Computed values

Q: What does SCAN give for NbS2 (space group P63/mmc) (at 8 GPa)?
A: The density of states within about 0.2 eV of the Fermi level is 0.797 states/eV per atom.

Task: estimate the r2SCAN+rVV10 result for CuNi$_{2}$Co (space group R3m) (remark: doubtful: it includes the strain energy of another functional's geometry).
Answer: energy of formation 0.04 eV per atom